When the etch step (*Si)2(*SiI)SiI + I(g) → (*Si)2SiI2 + *SiI• (I• breaking the Si-Si dimer bond) on dimer-reconstructed Si(100)-(2×1) surface with each dimer atom capped by one I (1.18 nm² cell) is calculated with rev-vdW-DF2//r2SCAN+rVV10 (remark: not checked against measurements; includes the strain of a crowded layer; without the halogen atom's spin-orbit coupling), the binding energy of the reactant on the surface before reaction (negative if bound) is -0.62 eV.
We ran ωB97M-V//r2SCAN+rVV10 on the etch step (*O)3SiCl + H2O(g) → (*O)3Si(OH) + HCl(g) (H2O replacing Cl) on α-cristobalite SiO₂(101) with an Cl coverage of 4.9 nm⁻² (1.63 nm² cell) (remark: not checked against measurements) and found that its binding energy of the reactant on the surface before reaction (negative if bound) is -0.29 eV, its energy change of reaction, separated reactants to products after desorption is -0.18 eV, its reaction energy to the adsorbed products, referenced to the separated reactants, excluding desorption is -0.43 eV and its E_des of the gaseous product is 0.24 eV.